{"compound": "bare (-111) surface of monoclinic ZrO2", "system": "C atom (bonded to H, 2 C and Mg; one of 3 alike) of intact adsorbed MgCp2, coverage 0.75 per nm²", "method": "HSE06 ΔSCF on r2SCAN+rVV10 geometries", "remark": "its lab check passed, but had no case like this; partly dissociated, with a bond stretched by over 18%", "core-level C 1s binding energy (from the vacuum level of the adsorbate-free surface, calibrated to one measured line) [eV]": 289.21}
{"compound": "product complex of the gas-phase reaction Mo(N(CH3)2)4 + C6H5OH → Mo(OC6H5)(N(CH3)2)3 + HN(CH3)2", "system": "singlet; second reactant: a molecular model of a phenolic hydroxyl; surface modeled: an oxidised carbon mask, or a resist", "method": "ωB97M-V//ωB97X-D3(BJ)", "remark": "not checked against measurements", "enthalpy at 298 K relative to the separated reactants [kJ/mol]": -76.9}
{"compound": "Ge(110) surface with each topmost Ge atom bonded to one H atom", "system": "etch step (*Ge)(*GeH)2Ge(OCH3) + HF(g) → (*Ge)(*GeH)GeF(OCH3) + *GeH2 (HF breaking the Ge-Ge chain bond), 1.36 nm² cell", "method": "r2SCAN+rVV10", "zero-point correction to the activation barrier (from the adsorbed state) [eV]": -0.17, "zero-point correction to the transition-state energy (relative to the separated reactants) [eV]": -0.09, "zero-point correction to the adsorption energy before reaction [eV]": 0.08, "zero-point correction to the reaction energy (from the separated reactants to the product) [eV]": 0.02}
{"compound": "(-111) facet of monoclinic HfO2 hydroxylated to 2.3 terminal and 2.3 bridging OH sites per nm²", "system": "band of the O-H stretch of hydrogen-bonded OH bonded to two Hf (the higher in wavenumber of 2 such; one mode per cell) at the reacting site after the step O-H* + SiCl4 → O-SiCl3* + HCl, 1.3 nm² cell", "method": "PBEsol", "remark": "the product may have lower forms", "mean length of the stretching bonds [Å]": 1.003}